Simulation summary

DFT-PBE gives a (110)-oriented surface of tetragonal ordered Hf0.5Ti0.5N (space group P4/mmm, #123) (4.4 Å thick) an electronic density of states near the Fermi level (within about 0.2 eV) of 0.534 states/eV per atom.

SevenNet-l3i5 (machine-learned potential) gives tetragonal CuSnO2 (space group P4mm, #99) (remark: doubtful: it includes the strain energy of another functional's geometry) an E_form of -0.8 eV/atom.

DFT-r2SCAN gives Te substituting for As (site 2 of 3) in rhombohedral ordered AlAs0.75Sb0.25 (space group R3m, #160) (1 out of 12) (remark: doubtful: it includes the strain energy of another functional's geometry) an energy of substitution of 1.3 eV.

DFT-r2SCAN gives As substituting for Se (10-fold site) in a sheet of PdTa2S4Se2 (dopant: As, 25%) (remark: doubtful) a work function Φ of 5.2 eV.